Simulation summary

| compound | symmetry | method | remark | heat of formation [eV/atom] | experiment |
|---|---|---|---|---|---|
| Fe-Co-Ni compound FeCo6Ni2 | Immm, No. 71 | r2SCAN | - | -0.01 | - |
| ordered MnAl0.5Ga0.5Ge | Imma, No. 74 | r2SCAN | - | -0.16 | - |
| W-Ru-Pt compound W5RuPt4 | P4/mmm, No. 123 | LDA | doubtful: it includes the strain energy of another functional's geometry | -0.17 | - |
| scheelite-type VLuO4 | - | r2SCAN | - | -3.26 | - |
| CdCu2SiSe3Te | Cm, No. 8 | rev-vdW-DF2 | doubtful: it includes the strain energy of another functional's geometry | -0.29 | - |
| ordered ZnS0.75Te0.125Se0.125 | Pm, No. 6 | N12 | doubtful: it includes the strain energy of another functional's geometry | -0.67 | - |
| Si2SO3 | C2, No. 5 | r2SCAN | - | -2.42 | - |
| Ru-Ir-Co compound RuIr2Co | Cm, No. 8 | PET-OMat-S (machine-learned potential) | - | 0.03 | - |
| Ru-Ni-Pt-Al compound Ru4NiPt3Al8 | I4/mmm, No. 139 | r2SCAN-L | doubtful: it includes the strain energy of another functional's geometry | -0.88 | - |
| Ta-Nb-W-Mo compound Ta2NbW2Mo2 | Amm2, No. 38 | PBEsol | - | -0.07 | - |
| titanium tantalum germanide Ti2TaGe2 | P4/mbm, No. 127 | PET-OMat-S (machine-learned potential) | - | -0.60 | - |
| ordered GaP0.2Sb0.8 | Imm2, No. 44 | HSE06 | - | -0.27 | - |
| La-Ga compound LaGa | Cmcm, No. 63 | LDA | doubtful: it includes the strain energy of another functional's geometry | -0.56 | - |
| MoIr2 | I41/amd | r2SCAN+SOC | doubtful: it includes the strain energy of another functional's geometry | -0.28 | - |
| lead oxide PbO2 | C2/m, No. 12 | TM | doubtful: it includes the strain energy of another functional's geometry | -0.91 | PbO2 (tetragonal, P42/mnm): formation enthalpy -276.6 kJ/mol (293 K) |
| MgSrP2O7 | C2, No. 5 | AM05 | - | -2.72 | - |